Calculated properties

trigonal In$_{5}$GaP$_{6}$ (P3m1)
functional: DFT (PBE)
volumetric mass density: 4.501 g/cm3
mean nearest-neighbour distance: 2.528 Å
a-axis length: 4.153 Å
unit-cell parameter c: 20.50 Å
P-site bond length averaged over the 4 nearest neighbours: 2.550 Å

Au1 Ca2 N1 (Fm-3m)
functional: DFT (PBE)
remark: doubtful: the gap is so narrow that the bands may be inverted
electron effective mass: 0.16 m_e

orthorhombic GaB$_{3}$P$_{4}$ (Amm2), Ima2 ordering
functional: DFT (r2SCAN)
remark: doubtful: it includes the strain energy of another functional's geometry
energy relative to the P$\bar{4}$3m ordering: 7.538 meV/atom

monoclinic Ga$_{3}$AlN$_{4}$ (C2/m)
functional: DFT (PBEsol)
computed band gap: 1.3 eV
observed: Al0.25Ga0.75N (alloy, amorphous): optical gap 4.1 eV (film, from transmission cutoff near 300 nm, UV-visible transmission)